- HgMg4S3Se2 [R3m]: PBEsol electron effective mass 0.14 m_0
- RbMg2AsS [I-4m2]: PBE+D3(BJ)+U (remark: doubtful) ε∞ (isotropic average) 5.690, n_avg (long-wavelength limit, mean over directions) 2.385
- rutile titanium dioxide, +1% biaxial strain in the (001) plane, other dimensions held: AM05 energy relative to the unstrained structure 2.491 meV atom⁻¹, mean biaxial stress (tension positive) 4.296 GPa
- Ca₂BiTaO₆ [I4/m]: PBE atomic volume 14.4 Å³ per atom
- ThCr2Si2-type BaRh₂As₂: r2SCAN density of states within about 0.2 eV of the Fermi energy 0.655 states/eV per atom
- ZrNbN₂ [P4/mmm], +2.4% biaxial strain in the (001) plane: PBE perpendicular strain ε⊥ along the (001) normal -1.090 %
- Sr2BiTaO6 [I4/m]: LDA computed lowest direct bandgap 2.523 eV
- Gd₃Fe₁₁Si₄ [P6/mmm]: PBE+U maximum local spin moment 7.050 Bohr magnetons
- Fe₃Co₂ [C2/m], +1% biaxial strain in the (010) plane: PBE atomic volume 11.6 Å³ per atom
- Ti₂TaNbO₈ [C2/m]: PBE atomic volume 11.4 Å³ per atom
- Sn4S3Se5 [Cm]: rev-vdW-DF2 shortest S–X distance (X in the first shell) 2.618 angstrom, longest S–X distance (X = first-shell neighbor) 2.638 angstrom
- Al₂B₂N₃As [Pmm2], at 4 GPa: mBJ electron effective mass 0.41 m_0